Calculated properties

chlorine-passivated Si0.5Ge0.5(100)-2×1 surface with a single Cl bonded to every dimer atom, etch step (*Si)GeCl3 + *Si-Cl → *Si-*Si + GeCl4(g), where the two that stay were already bonded before the step (GeCl4 leaving, with a neighbour's Cl; once the site has reacted with 2 HCl), reaction site: Ge, initial bonds to Cl: 2.15, 2.15 and 2.15 Å, to Si: 2.43 Å, bond broken: 2.43 Å, cell area: 1.22 nm² / r2SCAN+rVV10 (remark: includes the strain of a crowded layer; one random arrangement of the alloy) / ZPE correction to the activation barrier: -0.05 eV
Ta(110) surface, no adsorbates or surface termination groups, reaction WF5* → WF4* + F* (further dissociation; following WF6 → WF5* + F*; the grafted W is bonded to four Ta of the surface), cell cross-section 1.23 nm² parallel to the surface / r2SCAN+rVV10 (remark: its electronic state is in doubt; the starting surface has a lower form) / zero-point energy correction to the activation energy: -0.01 eV / zero-point vibrational energy (ZPVE) correction to the reaction energy: -0.02 eV
Ge(111):H with one H per top Ge, etch step (*Ge)3GeBr + Br(g) → (*Ge)2GeBr2 + *Ge• (Br• breaking the Ge-Ge back bond), simulation cell with a 1.25 nm² cross-section parallel to the surface / r2SCAN+rVV10 (remark: its electronic state is in doubt; the saddle covers only part of the step; the saddle may be that of another motion) / ZPE correction to Ea, referenced to the start of the path: -0.01 eV
a-SiO2 with 4.1 F atoms/nm², etch step (*O)SiF3 + CHF3(g) → *OCHF2 + SiF4(g) (CHF3 breaking the last Si-O back bond; once the site has reacted with 2 HF), reaction site: Si, initial bonds to F: 1.56, 1.57 and 1.57 Å, to O: 1.60 Å, bond broken: 1.60 Å, cell area: 1.45 nm² / r2SCAN+rVV10 (remark: one patch of a glass that a learned potential made; one site of one small amorphous model; the surface is metastable, as it has a lower form) / zero-point energy term ΔZPE in the reaction barrier from the adsorbed state: -0.03 eV / ZPE correction to the transition-state energy relative to the separated reactants: -0.02 eV / ΔZPE_ads (before reaction): 0.02 eV / vibrational zero-point energy of the separated products relative to that of the separated reactants: 0.00 eV